Computed values

[PET-OMat-S+D3(BJ) (machine-learned potential)] TeAsI (space group P2₁/m, no. 11), +2.4% biaxial strain parallel to (100): energy difference ΔE with respect to the unstrained lattice = 5.840 meV per atom, mean in-plane normal stress in the tension-positive convention = 1.140 GPa
[DFT (PBEsol)] LuSbO₃ (space group R3m, no. 160): Debye temperature ΘD from the average sound velocity = 261.2 K
[DFT (PBEsol)] YInN₂ (space group C2/m, no. 12): formation enthalpy = -0.87 eV per atom
[r2SCAN-L] Ir₂CoAl₃ (space group P4/mmm, no. 123): V/N = 12.9 A^3/atom
[HISS] Hf3VCo4 (space group P4/mmm), +2% biaxial strain in the (001) plane: net spin moment = 0.63 Bohr magnetons per atom
[PET-OMat-S (machine-learned potential)] Ba4Sn2Bi5 (space group P2/m): K0 = 29 GPa
[r2SCAN meta-GGA] AgCu₄CoSn₂ (space group Pmm2, no. 25), -2% biaxial strain parallel to (010): V/N = 14.8 A^3/atom
[r2SCAN meta-GGA] La₃Ga (space group P4/mmm, no. 123): Debye temperature ΘD from the average sound velocity = 147.2 K
[GLLB-SC] CaGa₄O₇ (space group C2/c, no. 15), under uniaxial strain of +1% in the [010] direction: electron effective mass = 0.42 m_0
[DFT-LDA] KIF (space group I4/mmm, no. 139): formation enthalpy = -2.05 eV per atom
[GFN1-xTB (tight binding)] Ge₂Si₂C (space group Imm2, no. 44), external pressure of 8 GPa: density of electronic states g(E) within roughly 0.2 eV on either side of the Fermi level = 0.111 states/eV per atom
[DFT (PBEsol)] In₂GaAl₂Sb₅ (space group I4̄m2, no. 119): K0 = 49 GPa
[SevenNet-0 (machine-learned potential)] Pd3TeSe5 (space group R3): formation enthalpy = -0.30 eV per atom
[DFT (PBEsol)] Li₃AgH₄Se₄ (space group P2, no. 3): K0 = 20 GPa
[DFT (PBEsol)] Ni₅InP (space group P4/mmm, no. 123): elastic stiffness coefficient c33 = 301.7 GPa, elastic stiffness coefficient c44 = 81.27 GPa, polycrystalline Poisson's ratio ν (Hill average) = 0.314, polycrystalline longitudinal elastic wave velocity vl = 5.918 km s⁻¹, polycrystalline transverse sound velocity = 3.081 km s⁻¹, Debye temperature ΘD from the average sound velocity = 448.1 K
[DFT (PBEsol)] In₄Al₃NAs₆ (space group R3m, no. 160): V/N = 24.0 A^3/atom